formula & case & functional & remark & result \\
\hline
OH-terminated SiO2(101) (α-cristobalite, single silanols, 4.9 OH nm⁻²) & etch step (*NH)(*O)2SiF + H2O(g) → (*NH)(*O)SiF(OH) + *OH (H2O breaking the Si-O back bond; NH in place of one of the site's O neighbours), cell area 1.63 nm² & transition-state theory on r2SCAN+rVV10 & this method missed its lab check on barriers; a higher saddle may lie on the way & log10 of the forward rate per vacant site (s⁻¹) from the gas at a reactant partial pressure of 1 Torr and 250 °C -8.5; log10 of the forward rate per vacant site (s⁻¹) from the gas at a reactant partial pressure of 1 Torr and 600 °C -4.4; log10 k (k in s⁻¹, reaction from the adsorbed state, 25 °C) -16.5; log10 k (k in s⁻¹, reaction from the adsorbed state, 250 °C) -4.4; log10 k (k in s⁻¹, reaction from the adsorbed state, 600 °C) 2.0 \\
Si(100)-(2×1), with one H on each dimer atom & reaction Si-H* + SiH4 → Si-SiH3* + H2 (ligand exchange on a hydrogen-ended surface), 1.18 nm² cell & transition-state theory on RPBE//r2SCAN+rVV10 & not checked against measurements & log10 of the gas-surface reaction rate per available site (s⁻¹) at a reactant partial pressure of 1 Torr and 100 °C -33.0; log10 of the gas-surface reaction rate per available site (s⁻¹) at a reactant partial pressure of 1 Torr and 200 °C -25.3; log10 of the gas-surface reaction rate per available site (s⁻¹) at a reactant partial pressure of 1 Torr and 300 °C -20.3; log10 of the gas-surface reaction rate per available site (s⁻¹) at a reactant partial pressure of 1 Torr and 400 °C -16.7 \\